crystal; symmetry; case; theory; remark; formation energy [eV]
Zn3Mg2O5; #160; neutral native Mg interstitial, 30-site supercell, all Δμ = 0 relative to the elemental phases; PBE+D3; doubtful: it includes the strain energy of another functional's geometry; 0.49
Hf2GeSiO8; #82; neutral Ge-on-Hf antisite (site 1 of 2), 24-site supercell, all Δμ = 0 relative to the elemental phases; GGA-PBE; doubtful: it includes the strain energy of another functional's geometry; 7.65
SnMg4SiO8; #10; neutral Si-on-Mg antisite (6-fold site), 28-site supercell, all Δμ = 0 relative to the elemental phases; RPBE; doubtful: it includes the strain energy of another functional's geometry; 5.31
Na6Cl5Br; C2/m; neutral Br-on-Cl antisite (site 1 of 3), 36-atom cell, from the pure elements; r2SCAN+D4; doubtful: it includes the strain energy of another functional's geometry; 0.43
SC16 gallium arsenide; -; neutral Ga-on-As antisite, supercell size: 32 atoms, chemical potential limit: Ga-rich; GGA-PBE; -; 0.64
SnSi3O8; #71; neutral Sn-on-Si antisite (4-fold site), 36-site supercell, all Δμ = 0 relative to the elemental phases; PW91; doubtful: it includes the strain energy of another functional's geometry; 3.78
Al6PN2As3; #157; neutral N-site vacancy, 36-site supercell, all Δμ = 0 relative to the elemental phases; PET-OMAD-S+D3(BJ) (machine-learned potential); -; 3.58
In2SbBi; #160; neutral Bi-site vacancy, biaxially strained by +0.8% in the (0001) plane ({111} in cubic notation), cell of 28 atoms, elemental reference states; GGA-PBE; doubtful: it includes the strain energy of another functional's geometry; 1.19
NbTaK2O6; #225; neutral O-site vacancy, 30-site supercell, all Δμ = 0 relative to the elemental phases; MACE-MPA-0 (machine-learned potential); -; 5.02
cubic Laves phase Rh2Y; -; neutral B at an interstitial site, supercell size: 24 atoms, chemical potential limit: Rh-rich; r²SCAN; doubtful: it includes the strain energy of another functional's geometry; 1.59
antimony selenoiodide; #62; neutral I-on-Se antisite, 24-site supercell, all Δμ = 0 relative to the elemental phases; PET-OMat-S+D3(BJ) (machine-learned potential); -; 0.35
lanthanum stannate pyrochlore; -; neutral O-site vacancy (next to 4 La), 44-site supercell, all Δμ = 0 relative to the elemental phases; GGA-PBEsol; -; 7.16
NbMo3S8; P-6m2; neutral Mo vacancy (site 1 of 2), 36-atom cell, from the pure elements; PET-OMAD-S (machine-learned potential); doubtful: it includes the strain energy of another functional's geometry; 6.51
Sc4AlN5; #166; neutral Al-site vacancy, 40-site supercell, all Δμ = 0 relative to the elemental phases; r²SCAN; -; 8.45
zinc-blende gallium antimonide; -; neutral Ga-on-Sb antisite, supercell size: 32 atoms, chemical potential limit: Ga-rich; GGA-PBEsol; doubtful; 0.50
WCu2P2Cl2; -; neutral Cl-site vacancy in a sheet, 28-site supercell, all Δμ = 0 relative to the elemental phases; GGA-PBEsol; -; 3.00
Ti2GeSi3; #5; neutral Si-on-Ti antisite (next to 3 Ge and 7 Si), 36-site supercell, all Δμ = 0 relative to the elemental phases; PET-OMAD-S (machine-learned potential); -; 3.85
HfTaNbC3; P3m1; neutral Ta vacancy, 24-atom cell, from the pure elements; rev-vdW-DF2; doubtful: it includes the strain energy of another functional's geometry; 6.00
InAl3; #139; neutral In-site vacancy, supercell size: 36 atoms, chemical potential limit: In-rich; GGA-PBEsol; -; 0.45
Al4N3P; #156; neutral Li at an interstitial site, 32-site supercell, all Δμ = 0 relative to the elemental phases; GGA-PBEsol; -; 1.08
Al2SeS; -; neutral Se-site vacancy in a sheet, 36-site supercell, all Δμ = 0 relative to the elemental phases; GGA-PBEsol; -; 2.69
Cd3S2Se; P3m1; neutral Cd vacancy (next to 3 S and 1 Se), 24-atom cell, from the pure elements; SevenNet-l3i5+D3(BJ) (machine-learned potential); -; 3.17
CdSbS2Br; #12; neutral Br-site vacancy, 30-site supercell, all Δμ = 0 relative to the elemental phases; DFT-LDA; -; 2.98
Li2TiF6; P42/mnm; neutral F vacancy (site 1 of 2), 36-atom cell, from the pure elements; SevenNet-l3i5 (machine-learned potential); -; 4.34